Simulation summary

Task: estimate the r2SCAN meta-GGA result for CaAu2Zn (Cmcm).
Answer: energy of formation -0.63 eV/atom

Task: estimate the r²SCAN+D4 result for Sb2(NH3)NHCl12 (No. 1).
Answer: density 2.53 g/cm³ and energy above competing phases 187 meV/atom

Q: What does DFT (PBE) give for LuScBr3Cl3 (No. 146)?
A: The net moment is 0.00 μB/atom.

Task: estimate the r²SCAN+rVV10 result for KPd2Br4Cl (No. 9).
Answer: net moment 0.00 μB/atom